[r²SCAN] CaAgGa2Ge in I4mm: density = 5.902 g/cm3, mean nearest-neighbor separation = 2.714 Å, unit cell dimension a = 4.200 Å, c-axis length = 11.49 Å, average of the 5 shortest interatomic distances from the Ag site = 2.613 Å
[GGA-PBEsol] MoNi2 in C2/c, #15: minimum optical phonon frequency ω_min at the Γ point (imaginary modes negative) = 108.0 1/cm, λe-ph = 0.354, electron mean free path at 300 K = 4.621 nm
[r²SCAN] Ca2AlNbO6 in I4/m: V/N = 11.1 Å3/atom
[B3PW91] cubic Rb2SiF6: computed direct band gap = 9.766 eV